Simulation summary

Within HSE06, a (100)-oriented YCuAs₂ surface (I4/mmm, tetragonal) (film 9.6 angstroms in thickness) is found to have a N(E) within ~0.2 eV of EF of 0.204 states/eV per atom.
a (001)-oriented Ru₂Rh₃Pt₄ surface (C2/m, monoclinic) (film 11.6 angstroms in thickness) was studied in HISS, where its N(E) within ~0.2 eV of EF equals 0.804 states/eV per atom.
Neutral interstitial He (Heᵢ) in Sc₂HfZr₄Ti (P4/mmm, tetragonal) (supercell size: 32 atoms, reference: pure elements) was studied in PBEsol, where its energy of formation equals 1.98 eV.
Within LDA, Sn₅Te₆ (C2/m, monoclinic) is found to have a N(E) within ~0.4 eV of EF of 0.514 states/eV per atom.